Simulation summary

compound	symmetry	system	functional	result
orthorhombic AgInSTe	I212121, No. 24	-	PBEsol	lowest Γ-point phonon frequency excluding acoustic modes (imaginary reported as negative) 17.78 cm-1
ZrIrPtNi	Pmmm	-	MACE-MPA-0 (machine-learned potential)	lowest Γ-point phonon frequency excluding acoustic modes (imaginary reported as negative) 113.0 cm-1
tetragonal Ru4GeSi	P4/mmm, No. 123	-	r²SCAN	lowest Γ-point phonon frequency excluding acoustic modes (imaginary reported as negative) 100.4 cm-1
Pt2AuAl	P4/mmm	-	HSE12	lowest Γ-point phonon frequency excluding acoustic modes (imaginary reported as negative) 95.81 cm-1
tetragonal AcAgOS	P4/nmm, No. 129	-	CAM-B3LYP	lowest Γ-point phonon frequency excluding acoustic modes (imaginary reported as negative) 35.22 cm-1
Cu2CdSnS2Te2	Fmm2	-	r²SCAN	lowest Γ-point phonon frequency excluding acoustic modes (imaginary reported as negative) 47.38 cm-1; lattice thermal conductivity at 300 K, averaged over x, y and z 3.591 W/(m K); isotopically pure lattice thermal conductivity κ_pure at 300 K, averaged over x, y and z 3.626 W/(m K)
orthorhombic La2Zn3InAl4	Amm2, No. 38	-	MACE-MPA-0 (machine-learned potential)	lowest Γ-point phonon frequency excluding acoustic modes (imaginary reported as negative) 66.41 cm-1
trigonal In5AlAs3Bi3	P3m1, No. 156	at the lattice parameters of In5AlAs3Sb3	r²SCAN	lowest Γ-point phonon frequency excluding acoustic modes (imaginary reported as negative) 17.74 cm-1